When Ga2 Sn1 Te1(110) (I-42d) (6.5 Å film) is calculated with PET-OMat-S (machine-learned potential), the surface energy γ is 0.37 J/m2.
We ran HSEsol on the (111) surface of UIr3 (Pm-3m) (11.6 Å film) (remark: doubtful: it includes the strain energy of another functional's geometry) and found that its surface energy γ is 2.59 J/m2.
We ran DFT (PBEsol) on Bi1 Cs1 S1 Te1(11-20) (R3m) (8.7 Å film) and found that its surface energy γ is 0.25 J/m2.
We ran hybrid DFT (HSE06) on the (110) surface of RbKCdO2 (I4mm) (8.5 Å film) and found that its surface energy γ is 0.14 J/m2.
When Ir2 Mo1(101) (I4₁/amd) (7.6 Å film) is calculated with SCAN+rVV10 (remark: doubtful: it includes the strain energy of another functional's geometry), the surface energy γ is 3.91 J/m2.
When As4 Be1 Sn2 Zn1(100) (I-42m) (14.4 Å film) is calculated with DFT (r2SCAN), the surface energy γ is 0.96 J/m2.
When Cu1 Sc1 Y1(100) (P4/nmm) (11.1 Å film) is calculated with PET-OMAD-S (machine-learned potential), the surface energy γ is 1.18 J/m2.
When Ni1 Rh1 Y4(010) (C2/c) (13.1 Å film) is calculated with hybrid DFT (HSE06) (remark: doubtful: it includes the strain energy of another functional's geometry), the surface energy γ is 0.84 J/m2.
We ran DFT (r2SCAN) on the (10-10) surface of Ga3N2P (P31m) (15.3 Å film) and found that its surface energy γ is 0.57 J/m2.
When the (11-20) surface of ZnSe (R3m) (6.0 Å film) is calculated with DFT (LDA) (remark: doubtful: it includes the strain energy of another functional's geometry), the surface energy γ is 0.57 J/m2. Experiment gives ZnSe (F-43m) a surface energy of 0.6 J/m² ((110) face, fracture energy, fracture experiments).
When Mo4 Ta1 W2(010) (Cm) (7.9 Å film) is calculated with HSE12s (remark: doubtful: it includes the strain energy of another functional's geometry), the surface energy γ is 4.01 J/m2.
We ran DFT (PBEsol) on Os2 U1(10-10) (P6₃/mmc) (9.3 Å film) and found that its surface energy γ is 2.85 J/m2.
We ran hybrid DFT (HSE06) on the (101) surface of WPd5Cu4 (P4/mmm) (11.0 Å film) (remark: doubtful: it includes the strain energy of another functional's geometry) and found that its surface energy γ is 1.71 J/m2.
When Cu2 I3(010) (Cc) (18.4 Å film) is calculated with BEEF-vdW (remark: doubtful: it includes the strain energy of another functional's geometry), the surface energy γ is 0.16 J/m2.
When Pt2 Sc1 Sr1 Zn1(100) (I-4m2) (8.3 Å film) is calculated with hybrid DFT (HSE06) (remark: doubtful: it includes the strain energy of another functional's geometry), the surface energy γ is 1.04 J/m2.
When B1 Mg2(11-20) (P-3m1) (7.8 Å film) is calculated with hybrid DFT (HSE06) (remark: doubtful: it includes the strain energy of another functional's geometry), the surface energy γ is 1.22 J/m2.